Computed values

Calcium substituting for carbon ($\mathrm{Ca_{C}}$) in 4H-carborundum (4H, Ca on the C(h) site, relaxed off-center, q = +3, 1 unpaired electron) was studied in GGA-PBEsol (remark: rough, as its electronic state depends on the k-points), where its distance r(Ca–Si) to the 2 nearest Si atoms adjacent to Ca or to its site before relaxation equals 2.37 angstrom, its Ca–Si stretching force constant for the 2 nearest Si atoms among the neighbors of Ca and of its initial site equals 12.2 eV/Å², its distance r(Ca–C) to the 2 nearest C atoms adjacent to Ca or to its site before relaxation equals 2.51 angstrom, its Ca–C stretching force constant for the 2 nearest C atoms among the neighbors of Ca and of its initial site equals 2.1 eV/Å², its interatomic distance between Ca and the 3rd through 4th nearest of the carbon atoms neighboring it or its unrelaxed position equals 2.53 angstrom and its stretching constant k(Ca–C) for the 3rd–4th nearest C among atoms neighboring Ca or its starting site equals 1.9 eV/Å².